Simulation summary

bare monoclinic HfO2(-111), C atom (in C4H12NSi; bonded to 2 H, N and C; one of 2 alike) of the adsorbed product of the step SiH2(NEt2)2 → SiH2(NEt2)* + NEt2*, coverage 0.76 per nm²
functional: r2SCAN ΔSCF on r2SCAN+rVV10 geometries
remark: not checked against measurements; the product may have lower forms
C 1s core-electron binding-energy shift referenced to the C with 2 H, N and C neighbours in gas-phase bis(diethylamino)silane: 0.06 eV
initial-state part of the C 1s shift (relative to C bonded to 2 H, N and C in gaseous SiH2(NEt2)2): 1.16 eV
final-state (screening) part of the C 1s shift (relative to C bonded to 2 H, N and C in gaseous SiH2(NEt2)2): -1.10 eV

SiO2 on the polar faces of 4H-SiC, C atom (bonded to 4 Si at 1.87 to 1.97 Å; 3.1 Å from the defect's centre; 1.3 Å into the 4H-SiC from the interface at the Si face (0001) of 4H-SiC) at a C vacancy (charge +2; 3.8 Å into the 4H-SiC from the interface at the Si face (0001) of 4H-SiC) in a stack
functional: r2SCAN ΔSCF on HSE06 geometries
remark: atoms' shifts narrowly missed their lab check; one small model of the interface
C 1s CLS vs. the same atom with the defect absent: 0.92 eV

amorphous SiO₂ with 4.1 OH groups/nm², C atom (in a molecule with no bond to the surface; bonded to 3 H and C; one of 3 alike) of intact adsorbed tBuCOOH, adsorption density 0.69 nm⁻²
functional: r2SCAN ΔSCF on r2SCAN+rVV10 geometries
remark: not checked against measurements; one small patch, and a learned potential made the glass; the surface is metastable, as it has a lower form
core-level C 1s binding-energy shift (relative to C bonded to 3 H and C in gaseous tBuCOOH, a mean over 3 such atoms): -0.50 eV
initial-state part of the C 1s shift (relative to C bonded to 3 H and C in gaseous tBuCOOH, a mean over 3 such atoms): 0.17 eV
final-state (screening) part of the C 1s shift (relative to C bonded to 3 H and C in gaseous tBuCOOH, a mean over 3 such atoms): -0.67 eV

W(110) (clean surface), C atom (bonded to 2 H, N and C; one of 2 alike) of intact adsorbed SiMe3(NEt2), adsorption density 0.88 nm⁻²
functional: PBEsol ΔSCF on r2SCAN+rVV10 geometries
remark: not checked against measurements
core-level C 1s binding-energy shift (relative to C bonded to 2 H, N and C in gaseous SiMe3(NEt2), after adding the adsorbate-free surface's work function): -0.39 eV

amorphous Al₂O₃ with 7.2 OH groups/nm², C atom (bonded to 3 H and N; one of 4 alike) of intact adsorbed SiMe2(NMe2)2, adsorption density 0.90 nm⁻²
functional: HSE06 ΔSCF on r2SCAN+rVV10 geometries
remark: not checked against measurements; one small patch, and a learned potential made the glass; the surface is metastable, as it has a lower form
C 1s BE shift referenced to C attached to 3 H and one N in BDMADMS vapor: 0.24 eV

Ru(0001), with a quarter layer of O in hcp hollows (2×2), C atom (in C6H8Ru; bonded to 2 H and 2 C; one of 2 alike) of reacted (benzene)(1,3-cyclohexadiene)ruthenium (split into C6H8Ru (on O and Ru) and C6H6 (with no bond to the surface)), coverage 0.99 per nm²
functional: RPBE ΔSCF on r2SCAN+rVV10 geometries
remark: not checked against measurements; other products may be lower
core-level C 1s binding-energy shift (relative to C bonded to 2 H and 2 C in gaseous Ru(C6H6)(chd), after adding the adsorbate-free surface's work function): 0.22 eV

bare TiN (100) substrate, C atom (bonded to 3 H and C; 2.8 Å above the adsorbate-free surface's top heavy atom; one of 2 alike) of intact adsorbed tBuCOOH, adsorption density 0.86 nm⁻²
functional: RPBE ΔSCF on r2SCAN+rVV10 geometries
remark: not checked against measurements; at best metastable, as a reacted form is lower; the hole is probably overscreened in this small cell
core-level C 1s binding-energy shift (relative to C bonded to 3 H and C in gaseous tBuCOOH, a mean over 3 such atoms, after adding the adsorbate-free surface's work function): -2.13 eV

clean β-Si₃N₄(0001) surface, C atom (in C8H12Pt; bonded to 3 H and Pt; C-Pt 2.05 Å) of reacted Pt(MeCp)Me3 (split into C9H15Pt (on N and Si) and H (on N)), adsorption density 0.67 nm⁻²
functional: PBEsol ΔSCF on r2SCAN+rVV10 geometries
remark: not checked against measurements; the surface is metastable, as it has a lower form; other products may be lower
core-level C 1s binding-energy shift (relative to C bonded to 3 H and Pt in gaseous Pt(MeCp)Me3): 0.30 eV

monoclinic ZrO2 (P21/c), C on O's site next to C on O's site, charge 0, on the O site with 4 Zr at 2.15 to 2.27 Å and the O site with 3 Zr at 2.05 to 2.16 Å, atom: C with 1 C at 1.37 Å and 3 Zr at 2.19 to 2.42 Å, part of the defect
functional: PBEsol ΔSCF on r2SCAN geometries
remark: such values missed their lab check; less sure, as charge may have moved towards the hole
C 1s XPS chemical shift vs. interstitial C (q = +4): -8.39 eV

p(2×2) asymmetric-dimer reconstruction of clean Ge(100), C atom (bonded to 3 F and C; one of 2 alike) of intact adsorbed hexafluoroacetylacetone (enol), adsorption density 0.78 nm⁻²
functional: PBEsol ΔSCF on r2SCAN+rVV10 geometries
remark: not checked against measurements; less sure, as electrons probably drifted into a level that the hole pulls down
C 1s core-level shift relative to C bonded to 3 F and C in gas-phase Hhfac, averaged over 2 such atoms: -2.43 eV

TaN(100) (cubic, clean, distorted), C atom (bonded to 2 H, N and C; one of 4 alike) of intact adsorbed Hf(NEtMe)4, adsorption density 0.65 nm⁻²
functional: r2SCAN ΔSCF on r2SCAN+rVV10 geometries
remark: not checked against measurements; the thin slab distorts; the surface is metastable, as it has a lower form; the slab is probably too thin, so it may be 0.4 eV off; the hole is probably overscreened in this small cell
core-level C 1s binding-energy shift (relative to C bonded to 2 H, N and C in gaseous Hf(NEtMe)4, after adding the adsorbate-free surface's work function): -0.92 eV
final-state (screening) part of the C 1s shift (relative to C bonded to 2 H, N and C in gaseous Hf(NEtMe)4, after adding the adsorbate-free surface's work function): -1.95 eV

bare Si(111), with adatoms and rest atoms (2×2), C atom (bonded to H and 2 C; one of 2 alike) of intact adsorbed pyridine, coverage 0.65 per nm²
functional: r2SCAN ΔSCF on r2SCAN+rVV10 geometries
remark: not checked against measurements; the real surface's full reconstruction is left out
core-level C 1s binding-energy shift (relative to C bonded to H and 2 C in gaseous pyridine, the lower in binding energy of 2 such): -1.84 eV
initial-state part of the C 1s shift (relative to C bonded to H and 2 C in gaseous pyridine, the lower in binding energy of 2 such): 0.38 eV
final-state (screening) part of the C 1s shift (relative to C bonded to H and 2 C in gaseous pyridine, the lower in binding energy of 2 such): -2.22 eV